DFT results

CdTl2SiSe4 [I-42m, No. 121] by HSE06 with spin-orbit coupling => offset of the lowest direct bandgap above the fundamental bandgap (HSE06 hybrid functional with spin–orbit interaction) 0.00 eV, Eg(HSE06) − Eg(HSE06+SOC) 0.22 eV
Cu2ZnTiS4 [I-4] by HSE06 with spin-orbit coupling => offset of the lowest direct bandgap above the fundamental bandgap (HSE06 hybrid functional with spin–orbit interaction) 0.41 eV, Eg(HSE06) − Eg(HSE06+SOC) 0.01 eV
ordered AgBr0.5Cl0.5 [P4mm, No. 99] by HSE06 with spin-orbit coupling => offset of the lowest direct bandgap above the fundamental bandgap (HSE06 hybrid functional with spin–orbit interaction) 0.53 eV, Eg(HSE06) − Eg(HSE06+SOC) 0.07 eV
tetragonal tin(II) oxide by HSE06 with spin-orbit coupling => offset of the lowest direct bandgap above the fundamental bandgap (HSE06 hybrid functional with spin–orbit interaction) 2.19 eV, Eg(HSE06) − Eg(HSE06+SOC) 0.01 eV
InOI (indium oxide iodide) [Pca2_1, No. 29] by HSE06 with spin-orbit coupling => offset of the lowest direct bandgap above the fundamental bandgap (HSE06 hybrid functional with spin–orbit interaction) 0.00 eV, Eg(HSE06) − Eg(HSE06+SOC) 0.21 eV
ordered Hf0.5Ti0.5SeS2 [Pm, No. 6] by HSE06 with spin-orbit coupling => offset of the lowest direct bandgap above the fundamental bandgap (HSE06 hybrid functional with spin–orbit interaction) 0.27 eV, Eg(HSE06) − Eg(HSE06+SOC) 0.03 eV